Computed values

| Crystal | Space group | Theory | Remark | Result |
|---|---|---|---|---|
| SnS2 | R-3m | r2SCAN+D3(BJ) | - | lowest zone-centre optic mode frequency (negative when imaginary) 22.94 cm^-1 |
| CsGaSe2 | C2/c | r2SCAN+D3(BJ) | doubtful: it includes the strain energy of another functional's geometry | formation enthalpy -1.2 eV atom⁻¹ |